Computed values

Compound	Symmetry	System	Theory	Remark	E_form [eV]
Ga2AlP2As	P1	neutral V_P (site 4 of 4), 24-atom supercell, elemental reference states	PBEsol+D3(BJ)	doubtful: it includes the strain energy of another functional's geometry	3.32